First-principles data

ZrAl2 (space group P6/mmm), -3% uniaxial strain along [1-100] by HSE06 -> mean atomic volume 18 Å³/atom
B12AsP (space group R3m, rhombohedral) by PET-OMAD-S (machine-learned potential) -> mean atomic volume 9 Å³/atom
PtHf2Se2S2Te2 (space group Cm, monoclinic) by r2SCAN+D3(BJ) -> mean atomic volume 25 Å³/atom
β-NbH by LDA -> mean atomic volume 10 Å³/atom